Calculations on P-site-doped AlP (F-43m) with 7.6×10²⁰ O atoms per cm³ (3.12% of that sublattice) (periodic array of neutral dopants, at the undoped r2SCAN lattice, site symmetry 3m, no spin-orbit coupling) with LAK on r²SCAN geometries (remark: not checked against measurements) yield a VBM energy of the doped crystal relative to the pristine VBM, after alignment at the host cores of -0.022 eV, a band-unfolding weight of the VBM state of 91 %, an O character of the VBM of 0.5 %, an E_v(minority spin) − E_v(majority spin) of 0.010 eV, a conduction-band shift ΔE_c relative to the undoped crystal, aligned at the host cores of 0.020 eV and a CBM spectral weight of 85 %.
With HSE06, we obtain for a dangling bond of N3≡Ga• type near the Si3N4 interface with both polar faces of Al0.25Ga0.75N (0.6 Å into the Al0.25Ga0.75N from interface 1, the metal face, (0001), of Al0.25Ga0.75N against Si3N4, total charge 0, reaction: Ga• + H2 → Ga-H + H) (remark: one path at one site in one model; an end point may not be fully relaxed; not checked against measurements) a reaction energy from isolated reactants to isolated products of 1.05 eV.
With RPBE//rev-vdW-DF2, we obtain for the bond-breaking step N2H4* → NH2NH* + hydrogen adatom on rhodium (111) with a preadsorbed PF3 density of 3.0 nm⁻² (1.01 nm² cell) (remark: not checked against measurements) a ΔE of reaction with adsorbates at infinite separation of -0.12 eV.
Calculations on the recoil ejection of SiBr from the surface of H-terminated Si(111) (initially one H per surface Si) with 0.9 H atoms per nm² replaced by Br (kick along the outward normal to the group SiBr as a whole, which has 3 Si-Si bonds to the surface and whose Si lies 2.26 Å below the highest atom, 1.15 nm² cell at 0 K, one trajectory after a recoil of 18.78 eV) with r²SCAN molecular dynamics yield a Δz of SiBr at 73.42 fs of 3.52 Å, a Δz of SiBr at 87.69 fs of 4.08 Å and a Δz of SiBr at 100.46 fs of 4.57 Å.
Calculations on the hydrogen–vacancy complex (H_i–Vac_Ga) in β-Ga2O3 (on the Ga site with 4 O neighbours at a mean 1.84 Å, net spin 2 μB at charge +2 and 1 μB at charge +1) with HSE06 (remark: the same atoms are lower as another defect; the carrier changes its orbital on the way; one vibration describes it poorly; the host also self-traps holes; from an extrapolated curve; such barriers missed their lab check, and real ones can be far lower) yield a classical h⁺ capture barrier (CCD curve crossing, q_initial = +1) of 0.08 eV.
With r²SCAN+rVV10, we obtain for a single tungsten adatom on Ru(0001) whose surface layer is a quarter Au (remark: not checked against measurements; the slab's magnetism may be an artefact; the added element's arrangement is assumed) a hopping barrier along the easiest diffusion direction of 2.173 eV.
Calculations on the yttrium–yttrium complex (Y_Ti–Y_Ti) in anatase (TiO2) (charge -1, spin 1/2, about C1 symmetry, nucleus: Ti with 6 O at 1.80 to 2.25 Å, 2.25 Å from the atom with the most spin) with DD-PBE0 on HSE06 geometries yield an isotropic part of the ⁴⁷Ti hyperfine tensor of 1.76 MHz, an A_dip(⁴⁷Ti) (A∥ = A_iso + 2A_dip) of -0.07 MHz, a C_Q(⁴⁷Ti) of -35.4 MHz and a spin density integrated over the atom's Voronoi cell of -0.011 electrons.
Calculations on the titanium–strontium complex (Ti_Zr–Sr_Zr) in baddeleyite (ZrO2) (in its lowest form at each charge) with DD-r²SCAN (remark: not checked against measurements) yield a lowest eigenvalue of the elastic dipole tensor in charge state -2, with the Fermi level at the VBM (positive for lattice expansion) of 5.4 eV, an intermediate principal value of the elastic dipole tensor (positive = expansive) for charge state -2, Fermi level at the VBM of 10.7 eV and a largest principal value of the elastic dipole tensor in charge state -2 with the Fermi level at the VBM (positive for lattice expansion) of 24.6 eV.
Calculations on the reaction of the OH⁻ anion with In(OH)2(H2O)–PH2 (model compound for InP) that cleaves the In–P linkage in water (3 further explicit waters, etchant at 1 mol/L, hydrolysis) with DLPNO-CCSD(T)/CBS//B3LYP-D4 plus ωB97M-V/SMD solvation (remark: this method missed its lab check; the change with temperature is unreliable; the metal has fewer neighbors than in many solids, so may react far more easily than its film; the metal may hold too few waters; ωB97M-V's barriers on metals are below measured ones) yield a log10(k_Eyring/s⁻¹) per bond at 80 °C with 1 mol/L etchant of -3.2.
Calculations on the third intermediate in the aqueous cleavage of the Si-N bond of Si(CH3)(NH2)2-NHSiH3 (a cluster model of SiCN) by two HF (3 further explicit waters, etchant at 1 mol/L, its parts already together, associative path; at this point: adduct) with ωB97M-V/SMD//B3LYP-D4 yield a bond order (Wiberg) of the Si–N linkage to the departing fragment of 0.61, an IAO net charge q(Si) of the central atom of 1.72 e and an IAO partial charge of the leaving nitrogen atom of -1.16 e.
With LAK with a full core hole on r²SCAN geometries, we obtain for the mean spectrum of 64 random O atoms in a-InGaZnO4 obtained at a quenching rate of 270 K ps⁻¹ (defect-free, 1 eV broadening, energy scale calibrated to ZnO's measured peak) (remark: such values missed their lab check; a learned potential made the glass) an E_onset (O K-edge, σ = 0.25 Mb) of 531.85 eV, an O K-edge absorption centroid position in the 528–548 eV window of 538.46 eV and a photon energy at the only peak of the oxygen K-edge X-ray absorption spectrum of 534.3 eV.
Calculations on the lithium–boron complex (Li_Ga–B_Ga) in wurtzite GaN (P63mc, No. 186) (charge -2, C1 symmetry, local vibrational mode: the 2nd highest of 8 found about its light atoms) with PBEsol at r²SCAN's lattice (remark: further local modes may be missing; may lie within the host's longitudinal optical band) yield a harmonic wavenumber ν̃ of 749 1/cm.
Calculations on random substitution of silicon by lanthanum in LaSi2 (I41/amd, No. 141) (6.2 per 100 lattice sites, or 9% of the Si sites, atoms at rest, averaged over directions) with PBEsol + Kubo-Greenwood (remark: from only two cells; the lattice partly rebuilt itself on relaxing; a cell changed shape, which a film might not allow) yield a ρ_0 of 104 micro-ohm cm and a ρ_res/c (c = defect concentration) of 17 μΩ cm per % of sites.
With r²SCAN, we obtain for the (112)[1-10] symmetric tilt grain boundary in C11b WSi2 (pulled along its normal at 0 K with the lateral lattice held, 42-site bicrystal 4.5 Å across at its narrowest with boundaries 14 Å apart, 450 eV cutoff) (remark: not checked against measurements; usually a few % past an instability) an ideal tensile strength (ITS, max. normal stress) of 23.6 GPa.
Calculations on a Ga atom (bonded to 5 O; to 4 O without the defect; 3.48 Å from the defect) at an O vacancy (charge 0; the missing O was bonded to 4 Zn; nearest metals Zn at 1.6 Å, Zn at 1.6 Å, Zn at 1.7 Å, Zn at 2.1 Å and Ga at 3.5 Å) in amorphous In-Ga-Zn oxide (In:Ga:Zn = 5:1:6) with r²SCAN (remark: not checked against measurements; a learned potential made the glass; with the core hole its sign may differ) yield an initial-state Ga 1s binding energy relative to the average for gallium in the defect-free film of -0.41 eV and an initial-state chemical shift of the Ga 1s XPS binding energy from the same atom's defect-free value of -0.23 eV.
Calculations on TaAl3 (I4/mmm, No. 139) (D022 structure, in biaxial tension in (001), equal strains in the plane, free along its normal) with RPBE yield a true stress averaged over the two in-plane directions at ε_biax = 12% of 19.5 GPa, a true stress averaged over the two in-plane directions at ε_biax = 14% of 20.0 GPa, a true stress averaged over the two in-plane directions at ε_biax = 15% of 19.6 GPa and a true stress averaged over the two in-plane directions at ε_biax = 16% of 18.6 GPa.
With ωB97M-V//r²SCAN+rVV10, we obtain for acetic acid adsorbed on fluorinated bixbyite In2O3(111), with 10.1 F per nm² (coverage 0.56 per nm², intact) (remark: not checked against measurements; one of several forms of this termination) an adsorption energy (negative if bound) of -1.62 eV.
Calculations on the reaction O-VO(OiPr)2* + H2O + H2O → O-VO(OH)(OiPr)* + iPrOH + H2O (co-reactant's ligand exchange; following O-H* + VO(OiPr)3 → O-VO(OiPr)2* + iPrOH; the grafted V is bonded to one O of the surface) on α-cristobalite SiO2(101) with 4.9 single silanols per nm² (1.63 nm² cell) with r²SCAN+rVV10 yield a TS bond distance H-O, shorter of the two bonds formed in the reaction of 1.11 Å, a TS bond distance H-O, longer of the two bonds formed in the reaction of 1.41 Å, a transition-state interatomic distance of the V–O bond made in the reaction of 2.03 Å, a transition-state interatomic distance of the O–H bond broken in the reaction, smaller of two values of 1.06 Å, a R(O-H) in the transition-state geometry, longer of the two bonds broken of 1.31 Å and a transition-state interatomic distance of the V–O bond broken in the reaction of 2.01 Å.
With r²SCAN+rVV10, we obtain for a neutral Si atom on As's site in clean GaAs(110) (1.35 nm² cell) (remark: this method missed its lab check) a ΔE_seg(L6→L1, the top layer), negative for favourable segregation of 0.06 eV, a segregation energy from the 6th to the 2nd atomic layer, negative if favorable of -0.04 eV, an E(layer 3) − E(layer 6) of 0.00 eV and a layer-6-to-layer-4 segregation energy, negative values favour segregation of -0.03 eV.
With HSE06, we obtain for polar orthorhombic HfO2 whose cation sites are 6.25% Al and 6.25% Gd, with 3.12% of the O sites vacant to compensate (stress-free, one quasi-random Hf28Al2Gd2O62 cell) (remark: the polar phase is strongly distorted; the cell is held, and may deform if free) a mean strain-clamped static permittivity, electronic plus ionic of 26.3, a static dielectric constant along the long a axis at fixed strain of 18.9, a b-axis static k value at fixed strain of 28.2 and a static dielectric tensor component ε_33 at fixed strain, with 3 along the polar axis c of 31.9.
With PBEsol at r²SCAN's lattice, we obtain for interstitial C in 3C-SiC (F-43m) (3C polytype, charge 0, D2d symmetry, local vibrational mode: the highest of 2, mainly a stretch of C-C) (remark: the ground state's spin is unsure) a harmonic wavenumber ν̃ of 1412 1/cm.
With r²SCAN+rVV10, we obtain for a free-standing (011) slab of monoclinic (P21/c) Hf0.5Zr0.5O2 with 8 cation layers (Hf and Zr in alternate planes, with 1 × (3 O replaced by 2 N) on each face per 38 Å² cell) (remark: not checked against measurements) a γ_surf (mean of both faces, relative to the crystal and free NH3 and H2O at 0 K) of 4.0 J/m², a ΔE vs. bulk m-phase (P21/c) and free NH3 and H2O at 0 K of 1171.3 meV per cation, a reaction energy per 3 O replaced by 2 N in the bare film, consuming NH3 and releasing H2O (negative if favorable) of 4.940 eV, an absolute value of the vacuum-level discontinuity across the film of 0.04 eV and an ionization energy shift with respect to the bare film (referenced to the bulk band edge, average of both faces) of -0.98 eV.
With LAK on r²SCAN geometries, we obtain for an O atom (neighbours Ga at 1.95 Å (which has 3 O), Zn at 1.97 Å (4 O), Zn at 1.99 Å (4 O), Zn at 2.03 Å (3 O); 2.3 Å from the defect) at an O vacancy with one H 2.1 Å away (charge 0; as H on metal; the missing O was bonded to 1 Ga and 3 Zn; the metals nearest to the vacant site are Ga at 1.7 Å, Zn at 2.1 Å, Zn at 2.4 Å, Zn at 2.4 Å and Zn at 3.3 Å) in a-GaZnO (Ga:Zn = 1:2) (remark: a learned potential made the glass; it may ionize in a larger cell; this form is never the stable one in HSE06) a s-projected atomic spin population (PAW sphere) of 0.010 electrons and a spin-up minus spin-down p occupancy of the atom's PAW sphere of 0.050 electrons.
With r²SCAN on r²SCAN+rVV10 geometries, we obtain for 2H-MoSe2 (P63/mmc) with Si on 2.08% of the Se sites (6.7×10²⁰ cm⁻³) (bulk layered crystal, periodic array of neutral dopants, at the undoped r2SCAN+rVV10 lattice, no spin-orbit coupling) (remark: not checked against measurements) an E_c(0.25 of K→H) − E_CBM in the undoped host of 0.179 eV, a doping-induced change in the energy of the conduction valley at 0.25 of the way along K→H relative to the CBM of -0.018 eV, an E_VBM − E_v(K) in the undoped host of 0.323 eV and a doping-induced change in the energy separation between the valence band maximum and the valence valley at K of -0.110 eV.